Calculated properties

Formula, Symmetry, System, Theory, Ionization energy [eV], experimental value
Sr2PdO3, Immm, (001) surface, r2SCAN+rVV10, 3.0, -
scandium orthoaluminate (ScAlO₃), C2/m, (100) face, r2SCAN, 6.7, -
TiLi₂Se₃, C2/m, (131) face, r2SCAN+rVV10, 5.8, -
AlFeCsH₆, P3̄m1, "(101̄0) face, NM calculation", r2SCAN+rVV10, 3.1, -
ZrSeS₂, P2₁/m, (001) face, r2SCAN+rVV10, 5.9, -
SnTiF₆, Cc, (010) face, r2SCAN, 8.5, -
KSbO₂, C2/c, (010) face, r2SCAN+rVV10, 4.1, -
ferric fluoride (FeF₃), P6₃22, (101̄0) face, r2SCAN+U, 10.6, -
FeCoO₃, Pnma, (121) face, r2SCAN+U, 6.8, -
Hf₈ThSe₁₈, R3̄m, (0001) face, r2SCAN+rVV10, 6.1, -
ThMg4As4, R-3m, (10-17) surface, r2SCAN+rVV10, 4.3, -
Zn₂HgRb₂GeTe₆, C2/c, (001) face, r2SCAN+rVV10, 4.3, -
alpha-sodium metathioantimonite, -, (010) face, r2SCAN, 4.7, -
tin monoarsenide (SnAs), C2/m, (201̄) face, r2SCAN+rVV10, 5.2, -
Be₄MgTeSe₄, I4̄, (120) face, r2SCAN+rVV10, 6.1, -
CsNbO2F2, Pc, (010) surface, r2SCAN, 4.4, -
NaGeN, P6₃mc, (112̄0) face, r2SCAN, 3.1, -
Si2Te3, C2/c, (100) surface, r2SCAN, 5.3, -
SrLaBi3Nb2O11Te, P21, (001) surface, r2SCAN, 6.1, -
lead metatantalate (PbTa₂O₆), Pnma, (101) face, r2SCAN, 5.7, -
LiCrC₂O₆, R3̄, (0001) face, r2SCAN+U, 5.9, -
Sn₃As₄, P4̄3m, (100) face, r2SCAN, 5.0, -
brookite titanium(IV) oxide, Pbca, (021) face, r2SCAN, 7.7, TiO2 (phase not stated): ionisation energy = 7.3 eV
WZn₂O₄, C2/c, (010) face, r2SCAN+U, 6.1, -